Calculated properties

We ran r2SCAN on rutile-phase GeO2 (space group P42/mnm) with 4.17% of the Ge atoms replaced by Mo (1.5×10²¹ cm⁻³) (periodic array of neutral dopants, at the undoped r2SCAN lattice, no spin-orbit coupling) (remark: not checked against measurements) and found that its average position of the lowest minority-spin Mo d state in the conduction band above E_VBM is 3.58 eV, its E_min(Mo d, minority spin, CB) − E_VBM is 3.46 eV, its top of the lowest minority-spin Mo d level in the conduction band above the valence band edge is 3.70 eV, its filling fraction of the lowest-lying minority-spin Mo d state in the conduction band is 0.0 % and its Mo site-projected fraction of the lowest minority-channel Mo d-like CB state is 78 %.